r²SCAN+rVV10 predicts that a Si atom (in SiH3; bonded to 3 H, and to Si of the surface) of reacted SiH3(NMe2) (split into SiH3 (on Si) and C2H6N (on Si)) on bare Si(100) p(2×2) surface with tilted dimers (areal coverage of 0.85 per square nanometer) (remark: other products may be lower) has a silicon–hydrogen bond length of 1.49 angstrom, a length of the Si–Si bond to the surface of 2.34 angstrom and a height h above the top non-H atom of the adsorbate-free slab of 1.9 angstrom.

r²SCAN+rVV10 gives a Si atom (in C4H12NSi; bonded to 2 H and N, and to O of the surface) of the adsorbed product of the step O-H* + SiH2(NEt2)2 → O-SiH2(NEt2)* + HNEt2 on hydroxylated α-Al2O3(0001) slab carrying 15.3 bridging OH groups per square nanometer of surface (areal coverage of 0.73 per square nanometer) (remark: the product may have lower forms) a silicon–hydrogen bond length of 1.49 angstrom, a silicon–nitrogen bond length of 1.74 angstrom, a length of the Si-O bond to the substrate of 1.63 angstrom and a height h above the top non-H atom of the adsorbate-free slab of 1.7 angstrom.

r²SCAN+rVV10 gives a surface Si atom (bonded to H and 3 O; 3.5 Å below the adsorbate-free surface's top heavy atom) beside reacted SiH3(NiPr2) (split into C6H16NSi (on O) and H (on Si)) on amorphous SiO2 with 4.1 OH groups/nm² (areal coverage of 0.69 per square nanometer) (remark: one small patch, and a learned potential made the glass; the surface is metastable, as it has a lower form; other products may be lower) a silicon–hydrogen bond length of 1.47 angstrom, a shortest Si–O bond of 1.62 angstrom and a longest Si–O bond length of 1.63 angstrom.